When Mo₃TeSSe₄ in Cm is calculated with TPSS (remark: doubtful: it includes the strain energy of another functional's geometry), the ΔH_mix relative to Mo₃S₂Se₄ (Cm) and Mo₃Te₂Se₄ (Cm) is -1.915 meV/atom.